Simulation summary

compound  system  theory  remark  BE(Ir 4f7/2) relative to the Fermi edge with single-line experimental calibration [eV]  Ir 4f7/2 BE shift from the substrate signal [eV]
pristine Ir(111)  surface Ir atom (bonded to 9 Ir, and to C of the adsorbate; 0.1 Å above the adsorbate-free surface's top heavy atom) beside the adsorbed product of the step RuCp2 → Ru(C5H5)* + C5H5*, coverage = 0.98/nm2  PBEsol ΔSCF on r²SCAN+rVV10 geometries  its lab check passed, but had no case like this; the product may have lower forms  60.53  -0.27